PET-MAD-S 1.6+D3(BJ) (machine-learned potential) predicts that ordered Sc0.6Ga0.4N [I-4m2] (ε_biax = -2.4% in the (001) plane) has an E_strained − E_unstrained of 9.149 meV/atom and an average in-plane stress (σxx + σyy)/2 (tensile > 0) of -4.853 GPa.
hybrid DFT (HSE06) predicts that In2AsSb2P5 [I-4m2] (remark: doubtful: it includes the strain energy of another functional's geometry) has a formation enthalpy of 0.2 eV atom⁻¹.
hybrid DFT (HSE06) predicts that Ge3NbO8 [Cmmm] has a calculated band gap of 0.0 eV.
r2SCAN+rVV10 predicts that Fe7Co [Fm-3m] has a magnetization M of 2.7 μB per atom.
DFT (r2SCAN) predicts that LuScSi [I4/mmm] has a formation enthalpy of -0.7 eV atom⁻¹.
vdW-DF3-opt2 predicts that MgTaRu2 [Fm-3m] has a density of states within about 0.2 eV of the Fermi energy of 0.732 states/eV per atom, a Fermi velocity averaged over the Fermi surface of 4.155 10⁵ m/s, an isotropic shear modulus μ (Hill approximation) of 94.20 GPa, an isotropic Young's modulus in the Voigt–Reuss–Hill (VRH) scheme of 245.6 GPa, a C11 of 335.2 GPa and a C12 of 145.3 GPa.
PET-OMat-S (machine-learned potential) gives Ni2Cu3In5 [P3m1] (remark: without LO-TO splitting) a highest phonon wavenumber at q = 0 (without LO–TO splitting) of 224 cm⁻¹.
DFT (LDA) predicts that Pt4NiHg [P4/mmm] has a bulk modulus B of 252 GPa.
vdW-DF3-opt1 predicts that C5H4P2O3Te2 [P-1] has an electron band mass of 2.98 m_0.
DFT (PBEsol) gives Ir2PtMn [Pmmm] a crystal density of 19.24 g/cm3, an average nearest-neighbor distance ⟨dNN⟩ of 2.622 angstrom, a unit-cell edge length a of 2.699 angstrom, a cell parameter along the b axis of 3.722 angstrom, a c-axis lattice parameter of 5.451 angstrom and a ⟨dNN⟩ (Ir site, 12-fold coordination) of 2.686 angstrom.
DFT (PBEsol) predicts that W2Pt4Ni3 [C2/m] (uniaxial [100] strain of +1.2%) has a density of states within about 0.2 eV of the Fermi energy of 0.469 states/eV per atom, an E_strained − E_unstrained of 1.738 meV/atom and a tension-positive uniaxial stress of 3.414 GPa.
SCAN predicts that PtAlIn [P4/nmm] (+1.5% uniaxial strain along [100]) has a calculated band gap of 0.0 eV.